Computed values

Within optB88-vdW//r2SCAN+rVV10, the reaction O-H* + Hf(NMe2)4 → O-Hf(NMe2)3* + HNMe2 (Hf(NMe2)4 = tetrakis(dimethylamido)hafnium) at a full inhibitor layer of CF3COOH (bound by CF3COOH + OH* → C2O2F3* + H2O; 3.4 per nm²) on a-SiO₂ (4.1 OH/nm²) (slab cell with a surface area of 1.45 nm²) (remark: not checked against measurements; from a constrained structure, not a true saddle; one patch of a glass that a learned potential made; the slab has a lower form) is found to have an ETS relative to the separated reactants of -0.22 eV and an activation energy from the adsorbed state of 0.60 eV.
Within rev-vdW-DF2//r2SCAN+rVV10, the reaction [C5H14NSi]* + HfCp(OMe)3 → OMe* + [C5H14NSi]Hf(C5H5)(OMe)2* (HfCp(OMe)3 = (cyclopentadienyl)trimethoxohafnium) at a full inhibitor layer of (dimethylamino)trimethylsilane (bound by SiMe3(NMe2) → SiC5H14N* + ½ H2; 2.0 per nm²) on clean tungsten (110) surface (slab cell with a surface area of 1.48 nm²) (remark: not checked against measurements) is found to have an ETS relative to the separated reactants of 1.92 eV, an activation energy from the adsorbed state of 2.51 eV and a reaction energy before product desorption, relative to the separated reactants of 0.80 eV.
Within optB88-vdW//r2SCAN+rVV10, the reaction Hf(OtBu)4 → C16H35HfO4* + H* (by C-H scission; Hf(OtBu)4 = tetrakis(tert-butoxo)hafnium) at a full inhibitor layer of butylphosphonic acid (bound by BuPO3H2 → PC4H10O3* + ½ H2; 5.7 per nm²) on clean ruthenium (0001) surface (slab cell with a surface area of 1.57 nm²) (remark: not checked against measurements; a surface atom is drawn up, over an unknown barrier; from a constrained structure, not a true saddle; its electronic state is in doubt; the reference layer relaxed to a lower form) is found to have an ETS relative to the separated reactants of 7.78 eV, an activation energy from the adsorbed state of 8.88 eV and an inhibitor-induced shift in transition-state energy (inhibited minus uninhibited surface, each at its best site) of 9.49 eV.
Within rev-vdW-DF2//r2SCAN+rVV10, the reaction C11H19O2* + H2 → Hthd + H* at a full inhibitor layer of 2,2,6,6-tetramethyl-3,5-heptanedione (enol) (bound by Hthd + NH2* → C11H19O2* + NH3; 1.7 per nm²) on amorphous Si3N4 with 4.3 NH2 and 4.3 NH per nm² (1.16 nm² cell) (remark: r2SCAN+rVV10 missed its lab check on layers' densities and losses; crowded by its periodic images; its edge-sharing tetrahedra may be unusually reactive; one patch of a glass that a learned potential made; the slab has a lower form) is found to have an ETS relative to the separated reactants of 1.79 eV and a largest barrier from a minimum on the path itself of 1.66 eV.
The reaction SiHCl3 → SiHCl2* + Cl* on a-Al₂O₃ (7.2 OH/nm²) (slab cell with a surface area of 1.11 nm²) was studied in rev-vdW-DF2//r2SCAN+rVV10 (remark: r2SCAN+rVV10 missed its lab check on barriers; one patch of a glass that a learned potential made; other bonds change too; the slab has a lower form), where its ETS relative to the separated reactants equals -0.59 eV.
Within optB88-vdW//r2SCAN+rVV10, the reaction Ru(EtCp)2 → Ru(EtCp)* + EtCp* (Ru(EtCp)2 = bis(ethylcyclopentadienyl)ruthenium) at a full inhibitor layer of hexanethiol (bound by HexSH → C6H13S* + ½ H2; 6.1 per nm²) on clean copper (111) surface (slab cell with a surface area of 1.48 nm²) (remark: not checked against measurements; from a constrained structure, not a true saddle; the inhibitors move aside, over an unknown barrier) is found to have an ETS relative to the separated reactants of 11.41 eV, an activation energy from the adsorbed state of 11.99 eV and an inhibitor-induced shift in transition-state energy (inhibited minus uninhibited surface, each at its best site) of 11.64 eV.